Mg3NiAl3Si2 (#189) / r2SCAN / shear elastic modulus: 53.8 GPa / E: 134 GPa / ν: 0.25 / density: 3.02 g/cm3 / hydrostatic bulk modulus: 87.9 GPa / AU: 0.08
Hf9Mo4As (#194) / r2SCAN / shear elastic modulus: 63.4 GPa / E: 166 GPa / ν: 0.31 / density: 12.2 g/cm3 / hydrostatic bulk modulus: 143 GPa / AU: 0.12
Cu12Al3Si (#123) / r2SCAN / shear elastic modulus: 57.3 GPa / E: 153 GPa / ν: 0.34 / density: 7.57 g/cm3 / hydrostatic bulk modulus: 155 GPa / AU: 2.5
PtCu8 (#139) / r2SCAN / shear elastic modulus: 61.2 GPa / E: 165 GPa / ν: 0.34 / density: 10.9 g/cm3 / hydrostatic bulk modulus: 175 GPa / AU: 1.5
Y3MgZn4 (#166) / r2SCAN / shear elastic modulus: 36.2 GPa / E: 91.3 GPa / ν: 0.26 / density: 5.37 g/cm3 / hydrostatic bulk modulus: 63.3 GPa / AU: 0.28
Na2WTe4O12 (C2/c) / r2SCAN / shear elastic modulus: 21.6 GPa / E: 54.8 GPa / ν: 0.27 / density: 5.67 g/cm3 / hydrostatic bulk modulus: 36.5 GPa / AU: 1.3; vs experiment: density 5.66 g/cm³ (X-ray density, X-ray diffraction)
Sc4Pt7Ga6 (#229) / r2SCAN / shear elastic modulus: 88.8 GPa / E: 225 GPa / ν: 0.27 / density: 11.7 g/cm3 / hydrostatic bulk modulus: 160 GPa / AU: 0.00
plutonium disilicide (PuSi2) (#141) / r2SCAN / shear elastic modulus: 60.0 GPa / E: 149 GPa / ν: 0.24 / density: 8.79 g/cm3 / hydrostatic bulk modulus: 96.5 GPa / AU: 0.23; vs experiment: density 9.08 g/cm³ (ThSi2 type, from X-ray cell)
TlCu2IBr2 (#11) / r2SCAN+rVV10 / shear elastic modulus: 9.5 GPa / E: 24.8 GPa / ν: 0.31 / density: 6.39 g/cm3 / hydrostatic bulk modulus: 20.7 GPa / AU: 0.70
CaLaAgSe3 (#63) / r2SCAN+rVV10 / shear elastic modulus: 14.8 GPa / E: 40.2 GPa / ν: 0.36 / density: 5.57 g/cm3 / hydrostatic bulk modulus: 47.6 GPa / AU: 8.2
Mg5Rh6Zn (#71) / r2SCAN / shear elastic modulus: 68.2 GPa / E: 175 GPa / ν: 0.29 / density: 7.69 g/cm3 / hydrostatic bulk modulus: 136 GPa / AU: 0.31
NH4H2PO3 (#14) / r2SCAN+rVV10 / shear elastic modulus: 11.0 GPa / E: 27.8 GPa / ν: 0.27 / density: 1.78 g/cm3 / hydrostatic bulk modulus: 18.7 GPa / AU: 0.72; vs experiment: density 1.672 g/cm³ (monoclinic)
Ag8ZnAl2 (#12) / r2SCAN / shear elastic modulus: 29.9 GPa / E: 82.2 GPa / ν: 0.37 / density: 8.97 g/cm3 / hydrostatic bulk modulus: 107 GPa / AU: 3.4
AgZnAl (Imm2) / r2SCAN / shear elastic modulus: 35.9 GPa / E: 95.6 GPa / ν: 0.33 / density: 7.03 g/cm3 / hydrostatic bulk modulus: 91.4 GPa / AU: 3.9
RbYS4 (#125) / r2SCAN / shear elastic modulus: 26.2 GPa / E: 65.8 GPa / ν: 0.26 / density: 3.44 g/cm3 / hydrostatic bulk modulus: 43.5 GPa / AU: 1.6
brownmillerite Ca2MnGaO5 (#46) / r2SCAN+U / shear elastic modulus: 60.5 GPa / E: 158 GPa / ν: 0.31 / density: 4.29 g/cm3 / hydrostatic bulk modulus: 136 GPa / AU: 0.35